Cd2GeSe4 in I-42m, (101) surface, 10.5 Å film | r2SCAN | surface formation energy 0.28 J m-2
tetragonal hafnium tantalum germanide HfTaGe(001) in #129, 22.2 Å film | r2SCAN | surface formation energy 2.24 J m-2
tetragonal Mg-Ti-Ni compound MgTiNi(100) in #129, 4.5 Å film | PBEsol | surface formation energy 1.85 J m-2
cubic Ca<sub>2</sub>NF(001) in #227, 4.9 Å film | N12 (remark: doubtful: it includes the strain energy of another functional's geometry) | surface formation energy 0.57 J m-2